RPBE gives geikielite (MgTiO3) in R-3 (remark: the highest polar mode's) a frequency of the q = 0 transverse optical mode of 675 cm^-1.
rVV10 predicts that rock-salt RbF has a frequency of the q = 0 transverse optical mode of 165 cm^-1. Measurements on RbF (Fm-3m) find a zone-centre TO phonon of 156 cm⁻¹ (infrared reflectivity oscillator fit).
GGA-PBE predicts that rock-salt NaI has a frequency of the q = 0 transverse optical mode of 103 cm^-1. As measured, it has a zone-centre TO phonon of 117 cm⁻¹ (infrared reflectivity oscillator fit).
PET-OMAD, harmonic, on a structure that the potential relaxed and DFT didn't predicts that LiI in Fm-3m has a frequency of the q = 0 transverse optical mode of 156 cm^-1. In experiments on it, the zone-centre TO phonon is 144 cm⁻¹ (NaCl structure).
DFT-LDA predicts that Li3NiCoMnO6 in C2 (remark: the highest polar mode's) has a frequency of the q = 0 transverse optical mode of 594 cm^-1.
r2SCAN0 gives fluorite CdF2 in Fm-3m a frequency of the q = 0 transverse optical mode of 227 cm^-1. Measurements on it find a zone-centre TO phonon of 209 cm⁻¹ (fluorite, 298 K).
vdW-DF2 predicts that rock-salt SnTe (remark: negative for an imaginary frequency, so the structure is unstable in this method) has a frequency of the q = 0 transverse optical mode of -65.9 cm^-1. When SnTe (Fm-3m) is measured, the zone-centre TO phonon is 3.2 meV (rock salt, 4 K).
RPBE gives KTaO3 in Pm-3m (remark: the highest polar mode's) a frequency of the q = 0 transverse optical mode of 481 cm^-1.
DFT-LDA predicts that xenotime YPO4 in I4_1/amd (remark: the highest polar mode's) has a frequency of the q = 0 transverse optical mode of 1061 cm^-1.
optB88-vdW gives ZnSe a frequency of the q = 0 transverse optical mode of 198 cm^-1. As measured, it has a zone-centre TO phonon of 205 cm⁻¹ (zincblende).
revPBE+D3 gives chalcopyrite AgGaS2 in I-42d (remark: the highest polar mode's) a frequency of the q = 0 transverse optical mode of 369 cm^-1.
r²SCAN gives rock-salt KI a frequency of the q = 0 transverse optical mode of 101 cm^-1. Experimentally, KI (Fm-3m) has a zone-centre TO phonon of 101.8 cm⁻¹ (300 K).
r2SCAN-L predicts that rock-salt KBr in Fm-3m has a frequency of the q = 0 transverse optical mode of 117 cm^-1. Experiment gives it a zone-centre TO phonon of 113 cm⁻¹ (infrared reflectivity oscillator fit).
r2SCANh gives rock-salt CaO in Fm-3m a frequency of the q = 0 transverse optical mode of 289 cm^-1. As measured, CaO (Fm-3m) has a zone-centre TO phonon of 300 cm⁻¹ (infrared).
r2SCAN+D3 gives rock-salt EuS a frequency of the q = 0 transverse optical mode of 205 cm^-1. As measured, EuS (Fm-3m) has a zone-centre TO phonon of 186.5 cm⁻¹ (cubic, 2 K, IR measurement).
RPBE predicts that 1T-ZrS2 (remark: it relaxed far from the starting structure; the highest polar mode's) has a frequency of the q = 0 transverse optical mode of 317 cm^-1.